First-principles data

CoB4O6F2 in P-3, #147 by r²SCAN+U+rVV10 → shear modulus G 78.4 GPa, E 187 GPa
CaB2H8 in Fddd, #70 by r2SCAN → crystallographic density Dx 0.92 g/cc, ΔE vs. competing phases 300 meV atom⁻¹, cohesive energy of the solid 3.11 eV atom⁻¹ [experiment: CaB2H8 (phase not stated): density 1.069 g/cm³]
YNbPd2Se5 in C2, #5 by r²SCAN+rVV10 → mean atomic volume 22.5 Å³/atom
ZrAs2O5 in P2/c by r²SCAN+rVV10 → magnetization M 0.00 μ_B/atom
PtV2Te3 in R-3c, #167 by r²SCAN+rVV10 → magnetization M 0.00 μ_B/atom
Cu2Mo2S5 in P312, #149 by r²SCAN+rVV10 → crystallographic density Dx 5.18 g/cc, ΔE vs. competing phases 55 meV atom⁻¹, cohesive energy of the solid 4.64 eV atom⁻¹, DOS at EF 0.10 per eV per atom
Sr3WP4 in P2_1/c, #14 by r2SCAN → formation energy from the elements -1.01 eV atom⁻¹
Fe3Co2Be in P4/mmm, #123 by r2SCAN → magnetization M 2.01 μ_B/atom
SrCaHf2Ta4O12 in P21/m by r²SCANh → mean atomic volume 12.5 Å³/atom
V12Cu3Ga4AlN4 in R3, (12-32) surface by r2SCAN → E_surf 2.60 J/m2
Cs2IF in P4/nmm by HSE06 → theoretical band gap Eg 5.07 eV
Fe5Ni5Si6 in Amm2, #38 by r2SCAN → magnetization M 0.00 μ_B/atom
KW4O12 in Im-3m, #229 by r2SCAN → crystallographic density Dx 7.15 g/cc, ΔE vs. competing phases 38 meV atom⁻¹, cohesive energy of the solid 6.25 eV atom⁻¹, DOS at EF 0.12 per eV per atom
BaSrIn2Se5 in Cmcm, #63 by r2SCAN → magnetization M 0.00 μ_B/atom
BaCr2SnS5 in P-1 by r2SCAN → crystallographic density Dx 4.07 g/cc, ΔE vs. competing phases 61 meV atom⁻¹, cohesive energy of the solid 4.21 eV atom⁻¹
PtInSi in P4/nmm by r2SCAN → magnetization M 0.00 μ_B/atom